We ran r2SCAN on scheelite-type yttrium orthoarsenate and found that its BTE-calculated LTC along the a axis at 300 K using r2SCAN is 13.02 W/(m·K), its b-axis lattice thermal conductivity at 300 K from the Boltzmann transport equation with r2SCAN is 13.02 W/(m·K), its c-axis phonon thermal conductivity κ$_{ph}$ at T = 300 K (Boltzmann transport equation, r²SCAN meta-GGA) is 8.86 W/(m·K), its cutoff MFP giving half of the total lattice thermal conductivity at 300 K by the BTE with the r2SCAN meta-GGA is 29.3 nm, its mean κ$_{lat}$ at 300 K with no phonon–isotope scattering (r2SCAN phonon BTE) is 11.64 W/(m·K) and its proportion of heat-carrying phonon scattering due to four-phonon interactions in an r2SCAN BTE calculation at 300 K is 3.0 %.

We ran r2SCAN on SrPa2O6 [P-3m1] and found that its BTE-calculated LTC along the a axis at 300 K using r2SCAN is 8.21 W/(m·K), its b-axis lattice thermal conductivity at 300 K from the Boltzmann transport equation with r2SCAN is 8.21 W/(m·K), its c-axis phonon thermal conductivity κ$_{ph}$ at T = 300 K (Boltzmann transport equation, r²SCAN meta-GGA) is 5.28 W/(m·K), its cutoff MFP giving half of the total lattice thermal conductivity at 300 K by the BTE with the r2SCAN meta-GGA is 21.3 nm, its mean κ$_{lat}$ at 300 K with no phonon–isotope scattering (r2SCAN phonon BTE) is 7.24 W/(m·K) and its proportion of heat-carrying phonon scattering due to four-phonon interactions in an r2SCAN BTE calculation at 300 K is 4.1 %.

We ran r2SCAN+rVV10 on GaGeAs [#31] and found that its BTE-calculated LTC along the a axis at 300 K using r2SCAN is 38.48 W/(m·K), its b-axis lattice thermal conductivity at 300 K from the Boltzmann transport equation with r2SCAN is 34.78 W/(m·K), its c-axis phonon thermal conductivity κ$_{ph}$ at T = 300 K (Boltzmann transport equation, r²SCAN meta-GGA) is 34.72 W/(m·K), its cutoff MFP giving half of the total lattice thermal conductivity at 300 K by the BTE with the r2SCAN meta-GGA is 234.8 nm, its mean κ$_{lat}$ at 300 K with no phonon–isotope scattering (r2SCAN phonon BTE) is 37.67 W/(m·K) and its proportion of heat-carrying phonon scattering due to four-phonon interactions in an r2SCAN BTE calculation at 300 K is 8.9 %.

When In$_2$Ga$_4$O$_9$ [#165] is calculated with r2SCAN, the BTE-calculated LTC along the a axis at 300 K using r2SCAN is 6.34 W/(m·K), the b-axis lattice thermal conductivity at 300 K from the Boltzmann transport equation with r2SCAN is 6.34 W/(m·K), the c-axis phonon thermal conductivity κ$_{ph}$ at T = 300 K (Boltzmann transport equation, r²SCAN meta-GGA) is 8.68 W/(m·K), the cutoff MFP giving half of the total lattice thermal conductivity at 300 K by the BTE with the r2SCAN meta-GGA is 43.6 nm, the mean κ$_{lat}$ at 300 K with no phonon–isotope scattering (r2SCAN phonon BTE) is 7.19 W/(m·K) and the proportion of heat-carrying phonon scattering due to four-phonon interactions in an r2SCAN BTE calculation at 300 K is 7.0 %.

Measurements on GaN (P63mc) find a thermal conductivity of 2 W/(cm K) (single crystal, 1e+18 carriers per cm³, in the basal plane, 298 K, n-type, laser flash) and a thermal conductivity of 200 W/(m K) (along c). We ran r2SCAN on GaN (gallium mononitride) [#136] and found that its BTE-calculated LTC along the a axis at 300 K using r2SCAN is 138.25 W/(m·K), its b-axis lattice thermal conductivity at 300 K from the Boltzmann transport equation with r2SCAN is 138.25 W/(m·K), its c-axis phonon thermal conductivity κ$_{ph}$ at T = 300 K (Boltzmann transport equation, r²SCAN meta-GGA) is 199.01 W/(m·K), its cutoff MFP giving half of the total lattice thermal conductivity at 300 K by the BTE with the r2SCAN meta-GGA is 766.0 nm, its mean κ$_{lat}$ at 300 K with no phonon–isotope scattering (r2SCAN phonon BTE) is 170.60 W/(m·K) and its proportion of heat-carrying phonon scattering due to four-phonon interactions in an r2SCAN BTE calculation at 300 K is 4.5 %.

We ran r2SCAN on Sr3Ta2O8 [C2/c] and found that its BTE-calculated LTC along the a axis at 300 K using r2SCAN is 3.96 W/(m·K), its b-axis lattice thermal conductivity at 300 K from the Boltzmann transport equation with r2SCAN is 3.59 W/(m·K), its c-axis phonon thermal conductivity κ$_{ph}$ at T = 300 K (Boltzmann transport equation, r²SCAN meta-GGA) is 4.44 W/(m·K), its cutoff MFP giving half of the total lattice thermal conductivity at 300 K by the BTE with the r2SCAN meta-GGA is 55.8 nm, its mean κ$_{lat}$ at 300 K with no phonon–isotope scattering (r2SCAN phonon BTE) is 3.99 W/(m·K) and its proportion of heat-carrying phonon scattering due to four-phonon interactions in an r2SCAN BTE calculation at 300 K is 4.0 %.

We ran r2SCAN on Zn$_3$BeSe$_4$ [#215] and found that its BTE-calculated LTC along the a axis at 300 K using r2SCAN is 15.97 W/(m·K), its b-axis lattice thermal conductivity at 300 K from the Boltzmann transport equation with r2SCAN is 15.97 W/(m·K), its c-axis phonon thermal conductivity κ$_{ph}$ at T = 300 K (Boltzmann transport equation, r²SCAN meta-GGA) is 15.97 W/(m·K), its cutoff MFP giving half of the total lattice thermal conductivity at 300 K by the BTE with the r2SCAN meta-GGA is 125.0 nm, its mean κ$_{lat}$ at 300 K with no phonon–isotope scattering (r2SCAN phonon BTE) is 17.24 W/(m·K) and its proportion of heat-carrying phonon scattering due to four-phonon interactions in an r2SCAN BTE calculation at 300 K is 13.2 %.

When KTlGa$_2$Te$_3$ [#12] is calculated with r2SCAN+rVV10, the BTE-calculated LTC along the a axis at 300 K using r2SCAN is 0.73 W/(m·K), the b-axis lattice thermal conductivity at 300 K from the Boltzmann transport equation with r2SCAN is 0.61 W/(m·K), the c-axis phonon thermal conductivity κ$_{ph}$ at T = 300 K (Boltzmann transport equation, r²SCAN meta-GGA) is 0.49 W/(m·K), the cutoff MFP giving half of the total lattice thermal conductivity at 300 K by the BTE with the r2SCAN meta-GGA is 9.3 nm, the mean κ$_{lat}$ at 300 K with no phonon–isotope scattering (r2SCAN phonon BTE) is 0.60 W/(m·K) and the proportion of heat-carrying phonon scattering due to four-phonon interactions in an r2SCAN BTE calculation at 300 K is 19.8 %.

As measured, SiC (P63mc) has a thermal conductivity of 4.9 W/(cm K) (6H, single crystal, in the basal plane, 300 K, n-type, N impurity 1e17 per cm3, longitudinal heat flow) and a thermal conductivity of 273 W/(m K) (6H, single crystal, along c, 300 K, semi-insulating). When 6H-SiC [P63mc] is calculated with r2SCAN, the BTE-calculated LTC along the a axis at 300 K using r2SCAN is 420.91 W/(m·K), the b-axis lattice thermal conductivity at 300 K from the Boltzmann transport equation with r2SCAN is 420.91 W/(m·K), the c-axis phonon thermal conductivity κ$_{ph}$ at T = 300 K (Boltzmann transport equation, r²SCAN meta-GGA) is 267.52 W/(m·K), the cutoff MFP giving half of the total lattice thermal conductivity at 300 K by the BTE with the r2SCAN meta-GGA is 642.2 nm, the mean κ$_{lat}$ at 300 K with no phonon–isotope scattering (r2SCAN phonon BTE) is 417.24 W/(m·K) and the proportion of heat-carrying phonon scattering due to four-phonon interactions in an r2SCAN BTE calculation at 300 K is 1.1 %.

We ran r2SCAN on Al$_2$SeO$_6$ [#162] and found that its BTE-calculated LTC along the a axis at 300 K using r2SCAN is 31.25 W/(m·K), its b-axis lattice thermal conductivity at 300 K from the Boltzmann transport equation with r2SCAN is 31.25 W/(m·K), its c-axis phonon thermal conductivity κ$_{ph}$ at T = 300 K (Boltzmann transport equation, r²SCAN meta-GGA) is 43.04 W/(m·K), its cutoff MFP giving half of the total lattice thermal conductivity at 300 K by the BTE with the r2SCAN meta-GGA is 46.5 nm, its mean κ$_{lat}$ at 300 K with no phonon–isotope scattering (r2SCAN phonon BTE) is 35.99 W/(m·K) and its proportion of heat-carrying phonon scattering due to four-phonon interactions in an r2SCAN BTE calculation at 300 K is 2.1 %.

When La$_3$Sc$_5$O$_{12}$ [#230] is calculated with r2SCAN, the BTE-calculated LTC along the a axis at 300 K using r2SCAN is 3.78 W/(m·K), the b-axis lattice thermal conductivity at 300 K from the Boltzmann transport equation with r2SCAN is 3.78 W/(m·K), the c-axis phonon thermal conductivity κ$_{ph}$ at T = 300 K (Boltzmann transport equation, r²SCAN meta-GGA) is 3.78 W/(m·K), the cutoff MFP giving half of the total lattice thermal conductivity at 300 K by the BTE with the r2SCAN meta-GGA is 79.7 nm, the mean κ$_{lat}$ at 300 K with no phonon–isotope scattering (r2SCAN phonon BTE) is 3.80 W/(m·K) and the proportion of heat-carrying phonon scattering due to four-phonon interactions in an r2SCAN BTE calculation at 300 K is 4.0 %.

When MgMnTeO$_6$ [#163] is calculated with r2SCAN (remark: without scattering by spins), the BTE-calculated LTC along the a axis at 300 K using r2SCAN is 16.26 W/(m·K), the b-axis lattice thermal conductivity at 300 K from the Boltzmann transport equation with r2SCAN is 16.26 W/(m·K), the c-axis phonon thermal conductivity κ$_{ph}$ at T = 300 K (Boltzmann transport equation, r²SCAN meta-GGA) is 6.36 W/(m·K), the mean κ$_{lat}$ at 300 K with no phonon–isotope scattering (r2SCAN phonon BTE) is 13.28 W/(m·K) and the LTC in the direction of easiest heat flow at 300 K from the phonon Boltzmann equation at the r2SCAN level is 16.26 W/(m·K).